DFT results

Calculations on Mg4 S2 Se3 Zn1 (Imm2) (+0.75% biaxial strain parallel to (001)) with HSE06 yield a calculated E_gap of 3.60 eV.
Calculations on In3 Mg1 (Fmmm) with vdW-DF2 yield an electronic DOS in a window of about ±0.4 eV centered on the Fermi energy of 0.534 states/eV per atom.
Calculations on Al1 In2 N4 Y1 (Pmm2) with PBEsol yield an average volume per atom of 14.5 Å^3/atom.
With PBEsol+SOC, we obtain for Pt1 V1 (P4/mmm) (+1.5% biaxial strain parallel to (100)) an electronic DOS in a window of about ±0.2 eV centered on the Fermi energy of 0.755 states/eV per atom and a mean carrier speed at the Fermi energy of 4.263 10⁵ m/s.
Calculations on Rb2CdZnAs2 (P-6m2) with HSE06 yield an average volume per atom of 31.0 Å^3/atom.
Calculations on Li2 Na1 Rb1 Te2 (P4mm) with PET-OMat-S (machine-learned potential) yield a lowest Γ-point phonon frequency excluding acoustic modes (imaginary reported as negative) of 56.60 cm⁻¹.
With r²SCAN, we obtain for Au1 Nb1 Ti1 (P4/nmm) (4 GPa) an average volume per atom of 16.8 Å^3/atom.
Calculations on Ag1 V1 Zn2 (P4/mmm) with PBEsol yield an average volume per atom of 14.2 Å^3/atom.
With vdW-DF-cx, we obtain for Ba4 Lu1 O10 Y3 (Cm) (-3% biaxial strain parallel to (010)) a calculated E_gap of 2.54 eV.
With optPBE-vdW, we obtain for Ba2 Ga3 Si1 (P6/mmm) (-3% biaxial strain parallel to (112̄0)) an electronic DOS in a window of about ±0.4 eV centered on the Fermi energy of 0.498 states/eV per atom, a strain-induced change in total energy of 16.13 meV/atom and a direction-averaged in-plane stress σ_ip (positive for tension) of -3.180 GPa.
With r²SCAN, we obtain for Sc2GaAlN4 (P4/mmm) an electron band mass of 0.31 m_0.
Calculations on K2 Li2 Se1 Te1 (P4mm) (uniaxial strain ∥ [110]: +2.4%, transverse dimensions constant) with HISS (remark: without LO-TO splitting) yield a highest Γ-point phonon frequency of 347 cm⁻¹.